{"compound": "BN", "space_group": "F-43m", "system": "Mn on B's site, charge +2, spin 1, about Td symmetry, nucleus: Mn with 4 N at 1.73 Å, part of the defect and with the most spin", "method": "PBEsol on HSE06 geometries", "remark": "transition-metal guests' couplings missed their lab check; the orbital term is left out, and may be large", "isotropic part of the manganese-55 hyperfine interaction [MHz]": -69.8, "⁵⁵Mn anisotropic hyperfine coupling b (A∥ = a + 2b) [MHz]": 0.00}
{"compound": "Si2N2O", "space_group": "Cmc21", "system": "Mn on Si's site, charge -2, spin 5/2, about C1 symmetry, nucleus: Mn with 1 O at 1.92 Å and 3 N at 1.99 to 2.02 Å, part of the defect and with the most spin", "method": "PBEsol on HSE06 geometries", "remark": "transition-metal guests' couplings missed their lab check; the orbital term is left out, and may be large", "isotropic part of the manganese-55 hyperfine interaction [MHz]": -95.7, "⁵⁵Mn anisotropic hyperfine coupling b (A∥ = a + 2b) [MHz]": 0.97}
{"compound": "gallium nitride", "system": "Mn–S complex (Mn_Ga–S_N), charge +1, spin 2, about Cs symmetry, nucleus: Mn with 3 N at 1.90 to 1.97 Å and 1 S at 2.34 Å, part of the defect and with the most spin", "method": "r2SCAN on HSE06 geometries", "remark": "transition-metal guests' couplings missed their lab check; the orbital term is left out, and may be large", "isotropic part of the manganese-55 hyperfine interaction [MHz]": -22.5, "⁵⁵Mn anisotropic hyperfine coupling b (A∥ = a + 2b) [MHz]": 18.5}
{"compound": "monoclinic zirconia", "space_group": "P21/c", "system": "Mn-on-Zr substitution, charge -1, spin 2, about C1 symmetry, nucleus: Mn with 6 O at 1.89 to 2.28 Å, part of the defect and with the most spin", "method": "DD-PBE0 on HSE06 geometries", "remark": "transition-metal guests' couplings missed their lab check; the orbital term is left out, and may be large", "isotropic part of the manganese-55 hyperfine interaction [MHz]": -124, "⁵⁵Mn anisotropic hyperfine coupling b (A∥ = a + 2b) [MHz]": 30.1}